Calculated properties

ferroelectric strontium bismuth tantalum oxide, Co_i center / r²SCAN (remark: this charge state isn't settled) / distance from the Co atom to its nearest neighbour, O (charge +2): 1.81 Å